First-principles data

compound; space group; case; method; longest center-to-vertex distance in the Cu coordination polyhedron [angstrom]; ΔV/V [%]
IrCu2Al4; Cmmm; at 1.5 GPa; r²SCAN; 3.038; -0.981